Task: estimate the DFT (r2SCAN) result for Te replacing As complexed with Be replacing Ga (Te(As)–Be(Ga)) in CuAu-I ordered In0.5Ga0.5As (P-4m2) (alternating In and Ga (001) planes (real alloy largely random), charge state 0).
Answer: q_Bader(As) averaged over 2 atoms 4.3 Å from the defect center -0.69 e, q_Bader(In) averaged over 2 atoms 5.0 Å from the defect center 0.70 e, Ga Bader charge (one atom, 5.1 Å from the defect center) 0.68 e and As Bader charge (one atom, 5.6 Å from the defect center) -0.69 e

Task: estimate the DFT (r2SCAN) result for Cu replacing Ga complexed with an As-on-Ga antisite (Cu(Ga)–As(Ga)) in GaAs (gallium arsenide) (q = 0).
Answer: As Bader charge (one atom, 1.4 Å from the defect center) -0.33 e, As Bader charge (one atom, 2.0 Å from the defect center) 0.07 e, q_Bader(As) averaged over 2 atoms 3.1 Å from the defect center -0.59 e, q_Bader(As) averaged over 2 atoms 3.2 Å from the defect center -0.44 e, q_Bader(Ga) averaged over 2 atoms 3.4 Å from the defect center 0.65 e and q_Bader(Ga) averaged over 2 atoms 3.5 Å from the defect center 0.65 e

Task: estimate the DFT (r2SCAN) result for a vacancy of As next to interstitial H in zinc-blende AlAs (F-43m) (charge 0) (remark: the vacancy's electrons may be shared out unevenly).
Answer: q_Bader(As) averaged over 3 atoms 4.5 Å from the defect center -1.99 e and q_Bader(Al) averaged over 2 atoms 5.4 Å from the defect center 1.99 e